Formula & Space group & System & Method & Remark & Result \\
\hline
monoclinic Ga$_4$N$_3$As & Pm, #6 & point defect $\mathrm{Si_{As}}$, 1 out of 4 & SevenNet-0 (machine-learned potential) & - & substitution energy 0.65 eV \\
tetragonal V$_5$WRu$_4$(110) surface & P4/mmm, #123 & 4.2 Å thick & HSE & doubtful: it includes the strain energy of another functional's geometry & specific surface energy 2.70 J m-2 \\